Q: What does DFT-PBEsol give for Hf2IrPd in Cmcm?
A: The Debye temperature from elastic constants is 222.6 K.

Task: estimate the DFT-PBEsol result for BeCsF₃ in P2₁2₁2₁.
Answer: Debye temperature from elastic constants 181.6 K

Task: estimate the DFT-PBEsol result for aluminum orthoniobate in P2/c.
Answer: Debye temperature from elastic constants 652.6 K

Task: estimate the PET-OMAD-S (machine-learned potential) result for BaCs₂Hg₂S₄ in C2/m.
Answer: Debye temperature from elastic constants 151.9 K